[HSE06] Al5PtCu4 [P4/mmm] (remark: doubtful: it includes the strain energy of another functional's geometry): heat of formation = -0.36 eV atom⁻¹
[PBEsol] CuAg4NCl2 [Immm]: heat of formation = 0.10 eV atom⁻¹
[r2SCAN] InNiYSi2 [I-4m2]: heat of formation = -0.39 eV atom⁻¹
[HSE06] WVTiSi6 [Fmm2] (remark: doubtful: it includes the strain energy of another functional's geometry): heat of formation = -0.41 eV atom⁻¹